Computed values

- K2AgRhH6 (P-3m1): HISS (remark: doubtful) harmonic average of the effective mass of holes over crystal directions 1.018 m_e
- Be2Si2AsP3 (C2): SOGGA harmonic average of the effective mass of holes over crystal directions 0.273 m_e
- Ga3B4P7 (R3m): r²SCAN harmonic average of the effective mass of holes over crystal directions 0.297 m_e
- NaAgCdGeO4 (I-4): GGA-PBEsol harmonic average of the effective mass of holes over crystal directions 3.143 m_e, VRH shear modulus G 16.06 GPa, E_Hill 45.34 GPa, second-order elastic constant C11 104.0 GPa, second-order elastic constant C12 88.65 GPa
- Ba2AuP (R-3m): DFT-LDA (remark: doubtful) harmonic average of the effective mass of holes over crystal directions 0.860 m_e
- RbRhTe2 (R3m): MS1 harmonic average of the effective mass of holes over crystal directions 1.356 m_e
- KScCdF6 (P312): r²SCAN+SOC (remark: doubtful) harmonic average of the effective mass of holes over crystal directions 6.772 m_e
- Rb2Na2HgP2 (R-3m): GGA-PBEsol (remark: doubtful) harmonic average of the effective mass of holes over crystal directions 1.380 m_e